DFT results

Calculations on ZnSiAsP (space group I2_12_12_1) with DD-r²SCANH with spin-orbit coupling yield an excess of the least direct gap over the band gap by DD-r2SCANH of 0.08 eV.
With DD-r²SCANH with spin-orbit coupling, we obtain for Cd4TeSe3 (space group P-43m) an excess of the least direct gap over the band gap by DD-r2SCANH of 0.00 eV.
With DD-r²SCANH with spin-orbit coupling, we obtain for SrGe2O5 (space group Cmce) an excess of the least direct gap over the band gap by DD-r2SCANH of 0.00 eV.
Calculations on BaTeS3 (space group Pnma) with DD-r²SCANH with spin-orbit coupling yield an excess of the least direct gap over the band gap by DD-r2SCANH of 0.22 eV.
Calculations on ZnGeTeO6 (space group P4_2nm) with DD-r²SCANH with spin-orbit coupling yield an excess of the least direct gap over the band gap by DD-r2SCANH of 0.00 eV.
With DD-r²SCANH with spin-orbit coupling, we obtain for SbAsSe3 (space group Pnma) an excess of the least direct gap over the band gap by DD-r2SCANH of 0.05 eV.
Calculations on CdAlSbS (space group R3m) with DD-r²SCANH with spin-orbit coupling yield an excess of the least direct gap over the band gap by DD-r2SCANH of 0.00 eV.
Calculations on Bi6TeO12 (space group R-3) with DD-r²SCANH with spin-orbit coupling yield an excess of the least direct gap over the band gap by DD-r2SCANH of 0.26 eV.
With DD-r²SCANH with spin-orbit coupling, we obtain for ordered PtSe0.25S0.75 (space group P-4m2) an excess of the least direct gap over the band gap by DD-r2SCANH of 0.00 eV.
With DD-r²SCANH with spin-orbit coupling, we obtain for ZnSbO2Cl (space group P21/m) an excess of the least direct gap over the band gap by DD-r2SCANH of 0.37 eV.
Calculations on Mg2InTaO6 (space group R3) with DD-r²SCANH with spin-orbit coupling yield an excess of the least direct gap over the band gap by DD-r2SCANH of 0.15 eV.
Calculations on wurtz-stannite Li2CdGeO4 with DD-r²SCANH with spin-orbit coupling yield an excess of the least direct gap over the band gap by DD-r2SCANH of 0.13 eV.